{"compound": "pair of neutral Be and W atoms in vacuum", "system": "lowest electronic state found, head-on collision, by centre-of-mass energy", "method": "scalar-relativistic PBE0", "remark": "not checked against measurements", "minimum approach distance at an energy of 300 eV [Å]": 0.579, "minimum approach distance at an energy of 1000 eV [Å]": 0.3863, "minimum approach distance at an energy of 3000 eV [Å]": 0.2471}
{"compound": "pair of neutral O and Pb atoms in vacuum", "system": "lowest electronic state found, head-on collision, by centre-of-mass energy", "method": "scalar-relativistic MP2", "remark": "not checked against measurements; lacks spin-orbit coupling, which matters here", "minimum approach distance at an energy of 1 eV [Å]": 1.480, "minimum approach distance at an energy of 3 eV [Å]": 1.439, "minimum approach distance at an energy of 10 eV [Å]": 1.339, "minimum approach distance at an energy of 30 eV [Å]": 1.183, "minimum approach distance at an energy of 100 eV [Å]": 0.950}
{"compound": "pair of neutral W and Bi atoms in vacuum", "system": "lowest electronic state found, head-on collision, by centre-of-mass energy", "method": "scalar-relativistic r2SCAN", "remark": "not checked against measurements; lacks spin-orbit coupling, which matters here", "minimum approach distance at an energy of 1 eV [Å]": 2.078, "minimum approach distance at an energy of 3 eV [Å]": 1.994, "minimum approach distance at an energy of 10 eV [Å]": 1.823, "minimum approach distance at an energy of 30 eV [Å]": 1.598, "minimum approach distance at an energy of 100 eV [Å]": 1.305}
{"compound": "pair of neutral F and Sn atoms in vacuum", "system": "lowest electronic state found, head-on collision, by centre-of-mass energy", "method": "scalar-relativistic LDA", "remark": "not checked against measurements", "minimum approach distance at an energy of 1000 eV [Å]": 0.4819, "minimum approach distance at an energy of 3000 eV [Å]": 0.3144}
{"compound": "homonuclear pair of neutral fluorine atoms in isolation", "system": "lowest electronic state found, head-on collision, by centre-of-mass energy", "method": "scalar-relativistic Hartree-Fock", "remark": "not checked against measurements", "minimum approach distance at an energy of 3000 eV [Å]": 0.1562}
{"compound": "pair of neutral Fe and Pt atoms in vacuum", "system": "lowest electronic state found, head-on collision, by centre-of-mass energy", "method": "scalar-relativistic PBE0", "remark": "not checked against measurements", "minimum approach distance at an energy of 300 eV [Å]": 0.859, "minimum approach distance at an energy of 1000 eV [Å]": 0.648, "minimum approach distance at an energy of 3000 eV [Å]": 0.4714}
{"compound": "pair of neutral Ti and Ta atoms in vacuum", "system": "lowest electronic state found, head-on collision, by centre-of-mass energy", "method": "scalar-relativistic r2SCAN", "remark": "not checked against measurements", "minimum approach distance at an energy of 300 eV [Å]": 0.835, "minimum approach distance at an energy of 1000 eV [Å]": 0.618, "minimum approach distance at an energy of 3000 eV [Å]": 0.4427}
{"compound": "pair of neutral Cl and Tc atoms in vacuum", "system": "lowest electronic state found, head-on collision, by centre-of-mass energy", "method": "scalar-relativistic Hartree-Fock", "remark": "not checked against measurements", "minimum approach distance at an energy of 1 eV [Å]": 1.834, "minimum approach distance at an energy of 3 eV [Å]": 1.749, "minimum approach distance at an energy of 10 eV [Å]": 1.558, "minimum approach distance at an energy of 30 eV [Å]": 1.316, "minimum approach distance at an energy of 100 eV [Å]": 1.033, "minimum approach distance at an energy of 300 eV [Å]": 0.798}
{"compound": "pair of neutral Li and Tc atoms in vacuum", "system": "lowest electronic state found, head-on collision, by centre-of-mass energy", "method": "scalar-relativistic MP2", "remark": "not checked against measurements", "minimum approach distance at an energy of 1 eV [Å]": 1.811, "minimum approach distance at an energy of 3 eV [Å]": 1.503, "minimum approach distance at an energy of 10 eV [Å]": 1.197, "minimum approach distance at an energy of 30 eV [Å]": 0.958, "minimum approach distance at an energy of 100 eV [Å]": 0.705, "minimum approach distance at an energy of 300 eV [Å]": 0.4993}
{"compound": "pair of neutral S and Os atoms in vacuum", "system": "lowest electronic state found, head-on collision, by centre-of-mass energy", "method": "scalar-relativistic PBE0", "remark": "not checked against measurements", "minimum approach distance at an energy of 300 eV [Å]": 0.820, "minimum approach distance at an energy of 1000 eV [Å]": 0.586, "minimum approach distance at an energy of 3000 eV [Å]": 0.4137}
{"compound": "pair of neutral Ru and Bi atoms in vacuum", "system": "lowest electronic state found, head-on collision, by centre-of-mass energy", "method": "scalar-relativistic PBE0", "remark": "not checked against measurements", "minimum approach distance at an energy of 300 eV [Å]": 1.008, "minimum approach distance at an energy of 1000 eV [Å]": 0.755, "minimum approach distance at an energy of 3000 eV [Å]": 0.553}
{"compound": "pair of neutral Al and Fe atoms in vacuum", "system": "lowest electronic state found, head-on collision, by centre-of-mass energy", "method": "scalar-relativistic PBE0", "remark": "not checked against measurements", "minimum approach distance at an energy of 1000 eV [Å]": 0.4381, "minimum approach distance at an energy of 3000 eV [Å]": 0.2896}